DFT results

CsTlBrF2 (space group No. 44) | DFT-PBE | lattice constant a: 7.944 Å | lattice constant b: 9.753 Å | lattice constant c: 7.595 Å | density: 5.138 g/cm³ | mean distance to the nearest neighbour: 2.560 Å | shortest distance from F to its first shell of neighbours: 2.221 Å